## amorphous AlN, reaction Al-N + HCl → Al-Cl + H-N of one molecule with one Al-N bond, at one 1.89 Å bond picked as typical, with the attacked Al bonded to 4 N, and the leaving N to 4 Al at angles of 100°, 121° and 122° to the bond
r²SCAN on r²SCAN+rVV10 geometries results
remark: the same calculation in r2SCAN+rVV10 missed its lab check on reaction energies; a learned potential made the glass; other bonds change too; the search is unsure in glasses with a metal; the molecule falls apart with no barrier; the attacked bond doesn't fully break
ΔE_rxn (vs. free molecule + empty glass, negative = favourable): 2.79 eV

## CH₃CHCH₂* dissociation to CH₃CHCH* + H* at the (321) surface of molybdenum
RPBE//rev-vdW-DF2 results
remark: not checked against measurements
reaction energy relative to isolated adsorbed species, without coadsorbate interactions: -0.15 eV